Calculated properties

Formula	System	Theory	Remark	Lowest unoccupied level of the slab's upper half (relative to vacuum) [eV]
AlN(0001), with NH2 on three in four of the top Al atoms and NH3 on the rest, after replacing 9.0 NH2 per nm² by Br	1.00 nm² cell	HSE06//r2SCAN+rVV10	a rebuilt layer, which a real surface needn't reach; the polar slab has an unscreened field	-3.71